First-principles data

According to ωB97M-V/SMD//B3LYP-D4 with no outer waters, [Ti(C3H2O4)(OH)3(H2O)]- in aqueous media (distorted octahedral, singlet, ligand bound by 2 carboxyl O; ligand, in any protonation state: malonate) has a lowest Ti–O(carboxyl) Wiberg bond index of 0.42, a highest WBI among the bonds from Ti to the ligand's carboxyl O atoms of 0.46, a minimum titanium–hydroxide Wiberg bond index of 0.91, a WBI_max(Ti–OH) of 0.95 and a Wiberg bond index for Ti–O(aqua) of 0.21. According to ωB97M-V/SMD//B3LYP-D4 with no outer waters, the neutral complex [TiO(C2H3O2)2(H2O)2] in water (distorted pentagonal bipyramidal, singlet, ligand bound by 4 carboxyl O; ligand, in any protonation state: acetate) has a lowest Ti–O(carboxyl) Wiberg bond index of 0.36, a highest WBI among the bonds from Ti to the ligand's carboxyl O atoms of 0.37, a Wiberg bond index for Ti–O(oxido) of 1.98, a lowest Wiberg index between titanium and an aqua ligand of 0.16 and a Ti–H₂O Wiberg bond order (highest value) of 0.31.